The reaction [C2H6N]* + Ru(EtCp)2 → EtCp* + [C2H6N]Ru(EtCp) (Ru(EtCp)2 = bis(ethylcyclopentadienyl)ruthenium) at a full inhibitor layer of (dimethylamino)trimethylsilane (bound by SiMe3(NMe2) → SiC3H9* + C2H6N*; 1.1 per nm²) on Ru(0001)-(2×2)-O (0.25 ML, hcp sites) (1.76 nm² cell) was studied in optB88-vdW//r²SCAN+rVV10 (remark: not checked against measurements; a lower path may exist; a structure isn't fully relaxed; from a constrained structure, not a true saddle), where its ETS − E(separated reactants) equals 2.22 eV and its activation barrier from the adsorbed state equals 3.38 eV.
Within rev-vdW-DF2//r²SCAN+rVV10, the reaction Ta(NtBu)(NMe2)3 → Ta(NtBu)(NMe2)2* + NMe2* (Ta(NtBu)(NMe2)3 = (tert-butylimido)tris(dimethylamido)tantalum) at a full inhibitor layer of aniline (bound by aniline → C6H6N* + ½ H2; 2.7 per nm²) on clean W(110) (1.48 nm² cell) (remark: not checked against measurements; the inhibitors move aside, over an unknown barrier) is found to have an ETS − E(separated reactants) of 0.78 eV, an activation barrier from the adsorbed state of 1.63 eV, an ETS(inhibited) − ETS(uninhibited), each at its best site of 4.50 eV and a ΔEr for forming the adsorbed products from the non-interacting reactants of -0.11 eV.
Within HSE06-D3(BJ)//r²SCAN+rVV10, the reaction [C4H9S]* + HfCpCl3 → Cl* + [C4H9S]Hf(C5H5)Cl2 (HfCpCl3 = trichloro(cyclopentadienyl)hafnium) at a full inhibitor layer of butanethiol (bound by BuSH + OH* → C4H9S* + H2O; 3.3 per nm²), less one molecule per cell, on a-HfO2 slab with 6.7 surface OH per nm² (1.19 nm² cell) (remark: not checked against measurements; an unconfirmed saddle; one patch of a glass that a learned potential made) is found to have an ETS − E(separated reactants) of -0.53 eV and an activation barrier from the adsorbed state of 1.14 eV.
The reaction [C8H18O3P]* + Ru(tmm)(CO)3 → [C8H18O3P]Ru(tmm)(CO)2* + CO (Ru(tmm)(CO)3 = tricarbonyl(trimethylenemethane)ruthenium) at a full inhibitor layer of octylphosphonic acid (bound by OctPO3H2 → PC8H18O3* + ½ H2; 5.4 per nm²), less one molecule per cell, on clean Cu(111) (1.48 nm² cell) was studied in optB88-vdW//r²SCAN+rVV10 (remark: not checked against measurements; from a constrained structure, not a true saddle; its electronic state is in doubt; the reference layer relaxed to a lower form), where its ETS − E(separated reactants) equals 3.63 eV and its activation barrier from the adsorbed state equals 4.15 eV.
The reaction O-H* + AlH3(NMe3) → O-AlH2(NMe3)* + H2 (AlH3(NMe3) = trihydrido(trimethylamine)aluminium) at a full inhibitor layer of (dimethylamino)trimethylsilane (bound by SiMe3(NMe2) + H* → SiC3H9* + C2H7N; 2.8 per nm²) on a-SiO2 slab with 4.1 surface OH per nm² (1.45 nm² cell) was studied in r²SCAN+rVV10 (remark: not checked against measurements; one patch of a glass that a learned potential made; the slab has a lower form), where its ETS − E(separated reactants) equals 0.72 eV, its activation barrier from the adsorbed state equals 1.15 eV, its ETS(inhibited) − ETS(uninhibited), each at its best site equals 1.47 eV, its ΔEr for forming the adsorbed products from the non-interacting reactants equals -0.84 eV and its reaction energy to the fully separated products, referenced to the separated reactants equals -0.75 eV.
Within r²SCAN+rVV10, the reaction MoO2Cl2 → MoO2Cl* + Cl* at a full inhibitor layer of hexafluoroacetylacetone (enol) (bound by Hhfac → C5HO2F6* + ½ H2; 2.8 per nm²) on clean TiN(100) (1.78 nm² cell) (remark: not checked against measurements; its electronic state is in doubt; the top may be a constrained point on the way into the layer) is found to have an ETS − E(separated reactants) of 0.63 eV and an ETS(inhibited) − ETS(uninhibited), each at its best site of 4.58 eV.